DFT results

We ran r2SCAN+rVV10 on monoclinic LaAcN₂ (Cm, no. 8) (treated as non-magnetic) and found that its calculated band gap is 0.25 eV.

We ran r2SCAN+rVV10 on orthorhombic PdS₂O₇ (Cmcm, no. 63) and found that its calculated smallest valence-to-conduction band separation at the same k-point is 0.86 eV.